DFT results

- LaPoF (P6_3/mmc, #194): DFT-HSE06 calculated band gap Eg 1.3 eV
- Nb2TeSe2O13 (C2, #5): HSE06+D3 calculated band gap Eg 4.2 eV
- defect chalcopyrite HgAl2Se4: DFT-HSE06 calculated smallest direct gap 2.46 eV
- β-V2N (10-11) surface: DFT-r2SCAN work function 3.4 eV
- Li2AlON (P6_3mc, #186): DD-r2SCANH bandgap difference (lowest direct − fundamental, DD-r2SCANH) 0.20 eV
- TlBiO2(NO3)2 (Pba2, #32): DFT-HSE06 calculated smallest direct gap 2.45 eV
- Sr2AlH4I3 (P21): DFT-HSE06 calculated band gap Eg 4.8 eV
- Os2Ir2Pt (P3m1): DFT-r2SCAN density ρ 22.21 g/cm3, ΔE vs. competing phases 48 meV per atom, cohesive energy 7.19 eV/atom, DOS(EF) 0.92 per eV per atom